Simulation summary

| Formula | Case | Method | Remark | Result |
|---|---|---|---|---|
| aqueous reaction in which water, with the aid of HF, breaks the Si-Cl bond on post-halogen-etch silicon (modeled as the cluster Si(SiH₃)₃-Cl) | 3 extra explicit H2O, [etchant] = 1 M, direct, adduct-free alternative to the lowest pathway found | DLPNO-CCSD(T)/CBS//B3LYP-D4 plus ωB97M-V/SMD solvation | this method missed its lab check | maximum Gibbs energy rise from the reactants or any minimum to a later transition state at 25 °C 56.7 kJ/mol |
| the aqueous cleavage of the Si-O bond of SiF3-OSi(OH)3 (a cluster model of SiO2) by HF with H3O⁺ | 3 further explicit waters, etchant at 1 mol/L, its parts already together, associative path | ωB97M-V/C-PCM//B3LYP-D4 | this method missed its lab check | maximum Gibbs energy rise from the reactants or any minimum to a later transition state at 25 °C 57.9 kJ/mol; log10 of the pseudo-first-order Eyring rate constant per bond in s⁻¹ at 25 °C and 1 mol/L preassociated etchant 2.7 |
| aqueous H₂O₂ oxidation of the Ge–H bond in the SiGe model cluster Ge(GeH₃)₂(SiH₃)–H | oxidation in a single elementary step, 1 molar etchant, 3 more waters included explicitly | PBE0-D3(BJ)/SMD//B3LYP-D4 | this method missed its lab check; B3LYP-D4 and ωB97M-V disagree, so the saddle may be misplaced; ωB97M-V's barriers for Ge and SiGe are far above those from measured etch rates | maximum Gibbs energy rise from the reactants or any minimum to a later transition state at 25 °C 120.6 kJ/mol; base-10 logarithm of the per-bond Eyring rate in s⁻¹ at 25 °C and an etchant concentration of 1 mol L⁻¹ -8.3 |
| Si–O bond cleavage in Si(OH)₃-OSiH₃ (a cluster model of SiO₂) by H₃PO₄ together with H₃O⁺ in aqueous solution | microsolvated by 3 additional H2O, c(preassociated etchant) = 1 mol/L, associative path | r2SCAN-D4/SMD//B3LYP-D4 | this method missed its lab check; a lower path may exist | maximum Gibbs energy rise from the reactants or any minimum to a later transition state at 25 °C 62.8 kJ/mol; log10 of the pseudo-first-order Eyring rate constant per bond in s⁻¹ at 25 °C and 1 mol/L preassociated etchant 1.8 |
| aqueous cleavage of the Si-N bond of Si(NH2)2(OH)-NHSiH3 (a cluster model of silicon nitride) by HO2⁻ (keeping its O-O bond) | 3 additional explicit H₂O, etchant at 1 mol L⁻¹, alternative pathway (associative) rather than the lowest found | ωB97M-V/C-PCM//B3LYP-D4 | this method missed its lab check; ωB97M-V's Si-N barriers are far below those from measured etch rates | maximum Gibbs energy rise from the reactants or any minimum to a later transition state at 25 °C 54.7 kJ/mol |
| water-induced Si–F scission in Si(OH)₂F-F under aqueous conditions | microsolvated by 3 additional waters, in pure water, associative channel, not the lowest located | ωB97M-V/C-PCM//B3LYP-D4 | this method missed its lab check | maximum Gibbs energy rise from the reactants or any minimum to a later transition state at 25 °C 60.8 kJ/mol |
| aqueous cleavage of the Si-F bond of Si(OSiH3)3-F (a cluster model of fluorinated SiO2) by OH⁻ | extra explicit waters: 3, etchant: 1 M, mechanism: associative | LC-ωPBE-D3(BJ)/SMD//B3LYP-D4 | this method missed its lab check; rough, as its top isn't a saddle | maximum Gibbs energy rise from the reactants or any minimum to a later transition state at 25 °C 46.9 kJ/mol; base-10 logarithm of the per-bond Eyring rate in s⁻¹ at 25 °C and an etchant concentration of 1 mol L⁻¹ 4.6 |
| reaction with liquid water that breaks the Ti–N bond in a Ti(OH)₃-NHTi(OH)₃ cluster representing the oxidized surface of titanium nitride | hydrolysis in pure water, 3 additional explicit water molecules | ωB97M-V/C-PCM//B3LYP-D4 | this method missed its lab check; the metal has fewer neighbors than in many solids, so may react far more easily than its film; the metal may hold too few waters; ωB97M-V's barriers on metals are below measured ones; forms with a further bridge, which can be much lower, were left out | maximum Gibbs energy rise from the reactants or any minimum to a later transition state at 25 °C 14.7 kJ/mol; log10 k (Eyring, per bond, k in s⁻¹, 25 °C, pure water) 10.2 |
| aqueous cleavage of the Si-C bond of Si(OH)3-CH2NH2 (a cluster model of a low-k film, as made or after a plasma) by HF2⁻ | extra explicit waters: 3, etchant: 1 M, mechanism: associative | r2SCAN-D4/SMD//B3LYP-D4 | this method missed its lab check; B3LYP-D4 and ωB97M-V disagree, so the saddle may be misplaced | maximum Gibbs energy rise from the reactants or any minimum to a later transition state at 25 °C 109.5 kJ/mol; base-10 logarithm of the per-bond Eyring rate in s⁻¹ at 25 °C and an etchant concentration of 1 mol L⁻¹ -6.4 |
| breaking of the Al-O bond by aqueous F⁻ in aluminum silicate modeled as the cluster Al(OH)₂(H₂O)-OSi(OH)₃ | 3 additional explicit water molecules, 1 M etchant, pathway in which the metal first binds the incoming group | ωB97M-V/C-PCM//B3LYP-D4 | this method missed its lab check; the metal has fewer neighbors than in many solids, so may react far more easily than its film; the metal may hold too few waters; ωB97M-V's barriers on metals are below measured ones; forms with a further bridge, which can be much lower, were left out | maximum Gibbs energy rise from the reactants or any minimum to a later transition state at 25 °C 67.6 kJ/mol; base-10 logarithm of the per-bond Eyring rate in s⁻¹ at 25 °C and an etchant concentration of 1 mol L⁻¹ 0.9 |
| In–O hydrolysis (cluster: InF₂(H₂O)-OIn(OH)₂(H₂O), model for: In₂O₃, reagent and solvent: water) | hydrolysis in pure water, 3 additional explicit water molecules | ωB97M-V/C-PCM//B3LYP-D4 | this method missed its lab check; the metal has fewer neighbors than in many solids, so may react far more easily than its film; the metal may hold too few waters; ωB97M-V's barriers on metals are below measured ones; forms with a further bridge, which can be much lower, were left out | maximum Gibbs energy rise from the reactants or any minimum to a later transition state at 25 °C 58.3 kJ/mol; log10 k (Eyring, per bond, k in s⁻¹, 25 °C, pure water) 2.6 |
| cleavage of the Ge–Ge bond in the Ge cluster model GeH₂F-GeH₃ by aqueous OH⁻ | extra explicit waters: 3, etchant: 1 M, mechanism: associative | LC-ωPBE-D3(BJ)/SMD//B3LYP-D4 | this method missed its lab check; ωB97M-V's barriers for Ge and SiGe are far above those from measured etch rates | maximum Gibbs energy rise from the reactants or any minimum to a later transition state at 25 °C 89.4 kJ/mol; base-10 logarithm of the per-bond Eyring rate in s⁻¹ at 25 °C and an etchant concentration of 1 mol L⁻¹ -2.9 |
| HF attack on a Si(GeH₃)₂F-GeH₃ cluster representing SiGe with Si–Ge bond rupture in aqueous medium | extra explicit waters: 3, etchant: 1 M, mechanism: associative | PBE0-D3(BJ)/SMD//B3LYP-D4 | this method missed its lab check; ωB97M-V's barriers for Ge and SiGe are far above those from measured etch rates | maximum Gibbs energy rise from the reactants or any minimum to a later transition state at 25 °C 85.3 kJ/mol; base-10 logarithm of the per-bond Eyring rate in s⁻¹ at 25 °C and an etchant concentration of 1 mol L⁻¹ -2.2 |
| Si-O scission by HO₂⁻(aq) (no O-O scission in the anion, SiO₂ modeled as the cluster SiF₃-OSiH₃) | extra explicit waters: 3, etchant: 1 M, mechanism: associative | LC-ωPBE-D3(BJ)/SMD//B3LYP-D4 | this method missed its lab check | Gibbs free energy of activation ΔG‡ at 25 °C for the greatest climb from the reactants or any previously reached minimum (whether or not on the path) 56.7 kJ/mol; base-10 logarithm of the per-bond Eyring rate in s⁻¹ at 25 °C and an etchant concentration of 1 mol L⁻¹ 2.9 |
| aqueous cleavage of the Si-N bond of Si(NHSiH3)2(OH)-NHSiH3 (a cluster model of silicon nitride) by NH2OH (by its O) | extra explicit waters: 3, etchant: 1 M, mechanism: associative | LC-ωPBE-D3(BJ)/SMD//B3LYP-D4 | this method missed its lab check; ωB97M-V's Si-N barriers are far below those from measured etch rates | maximum Gibbs energy rise from the reactants or any minimum to a later transition state at 25 °C 59.4 kJ/mol; base-10 logarithm of the per-bond Eyring rate in s⁻¹ at 25 °C and an etchant concentration of 1 mol L⁻¹ 2.4 |
| the aqueous cleavage of the Si-O bond of Si(OH)2F-OSiH3 (a cluster model of SiO2) by water | 3 further explicit waters, in pure water, an alternative to the lowest path found, associative path | PBE0-D3(BJ)/SMD//B3LYP-D4 | this method missed its lab check | maximum Gibbs energy rise from the reactants or any minimum to a later transition state at 25 °C 63.3 kJ/mol |
| cleavage of the Si–N bond of the silicon nitride cluster model Si(OH)₂F-NHSiH₃ by HF in aqueous solution | extra explicit waters: 3, etchant: 1 M, mechanism: associative | LC-ωPBE-D3(BJ)/SMD//B3LYP-D4 | this method missed its lab check; ωB97M-V's Si-N barriers are far below those from measured etch rates | maximum Gibbs energy rise from the reactants or any minimum to a later transition state at 25 °C 41.7 kJ/mol; base-10 logarithm of the per-bond Eyring rate in s⁻¹ at 25 °C and an etchant concentration of 1 mol L⁻¹ 5.5 |
| aqueous Si-O scission with F⁻ as the etching species (SiF₃-OSiH₃ cluster for SiO₂) | 3 additional explicit H₂O, etchant at 1 mol L⁻¹, alternative pathway (associative) rather than the lowest found | PBE0-D3(BJ)/SMD//B3LYP-D4 | this method missed its lab check; rough, as a constrained structure stands in for a saddle | maximum Gibbs energy rise from the reactants or any minimum to a later transition state at 25 °C 50.8 kJ/mol |
| the aqueous cleavage of the Si-C bond of SiF3-CH3 (a cluster model of a low-k organosilicate) by OH⁻ | 1 further explicit water, etchant at 1 mol/L, associative path | ωB97M-V/C-PCM//B3LYP-D4 | this method missed its lab check; with so few waters the separated reactants lie too high, so the etchant seems too reactive | maximum Gibbs energy rise from the reactants or any minimum to a later transition state at 25 °C 146.9 kJ/mol; base-10 logarithm of the per-bond Eyring rate in s⁻¹ at 25 °C and an etchant concentration of 1 mol L⁻¹ -12.9 |
| the aqueous cleavage of the Si-C bond of Si(OH)3-CH2CH2SiH3 (a cluster model of SiC or SiCO) by F⁻ | 3 further explicit waters, etchant at 1 mol/L, associative path | ωB97M-V/SMD//B3LYP-D4 | this method missed its lab check | maximum Gibbs energy rise from the reactants or any minimum to a later transition state at 25 °C 166.2 kJ/mol; base-10 logarithm of the per-bond Eyring rate in s⁻¹ at 25 °C and an etchant concentration of 1 mol L⁻¹ -16.3; log_10 of the per-bond second-order Eyring rate constant (M⁻¹ s⁻¹) at 25 °C in the dilute limit -16.3 |
| water attack facilitated by H₂SO₄(aq) on the SiN_x model cluster Si(OH)₃-N(SiH₃)₂ with rupture of the Si–N bond | microsolvated by 3 additional H2O, c(preassociated etchant) = 1 mol/L, associative path | PBE0-D3(BJ)/SMD//B3LYP-D4 | this method missed its lab check; ωB97M-V's Si-N barriers are far below those from measured etch rates | maximum Gibbs energy rise from the reactants or any minimum to a later transition state at 25 °C 55.4 kJ/mol; log10 of the pseudo-first-order Eyring rate constant per bond in s⁻¹ at 25 °C and 1 mol/L preassociated etchant 3.1 |
| aqueous cleavage of the Si-O bond of SiF-O at a corner of the cage Si4O6, whose other corners bear H (a cluster model of SiO2) by HF2⁻ | associative pathway, second alternative to the lowest one located, 3 additional explicit waters, etchant concentration 1 mol/L | ωB97M-V/SMD//B3LYP-D4 | this method missed its lab check | maximum Gibbs energy rise from the reactants or any minimum to a later transition state at 25 °C 33.2 kJ/mol |
| reaction of the HF₂⁻ anion with Si(GeH₃)F₂–GeH₃ (model compound for SiGe) that cleaves the Si–Ge linkage in water | 3 additional explicit H₂O, etchant at 1 mol L⁻¹, alternative pathway (associative) rather than the lowest found | LC-ωPBE-D3(BJ)/SMD//B3LYP-D4 | this method missed its lab check; ωB97M-V's barriers for Ge and SiGe are far above those from measured etch rates | maximum Gibbs energy rise from the reactants or any minimum to a later transition state at 25 °C 62.6 kJ/mol |
| HF-induced Si-Cl cleavage in Si(SiH₃)₃-Cl (halogen-etched Si cluster model, aqueous) | extra explicit waters: 3, etchant: 1 M, mechanism: associative | DLPNO-CCSD(T)/CBS//B3LYP-D4 plus ωB97M-V/SMD solvation | this method missed its lab check; rough, as its top isn't a saddle; a lower path may exist | maximum Gibbs energy rise from the reactants or any minimum to a later transition state at 25 °C 74.3 kJ/mol; base-10 logarithm of the per-bond Eyring rate in s⁻¹ at 25 °C and an etchant concentration of 1 mol L⁻¹ -0.2 |